Computed values

oxygen-doped SiGe (F-43m) with a dopant concentration of 3.7×10²⁰ atoms/cm³ (1.56% of the silicon replaced), ordered alloy at its undoped r2SCAN lattice constants, regularly spaced neutral dopants with local 3m symmetry
functional: r2SCAN
remark: not checked against measurements; another form is close in energy, and other methods may prefer it
mean radius R<sub>1</sub> of the first coordination shell of O: 2.287 angstrom
shortest nearest-neighbour bond length at the oxygen atom: 2.047 angstrom
longest bond length around O: 3.006 angstrom
displacement of the O atom from its ideal lattice site: 0.70 angstrom
mean nearest-neighbour distance at the substitution site in the pristine host: 2.402 angstrom
mean linear eigenstrain of the cell: -0.163 %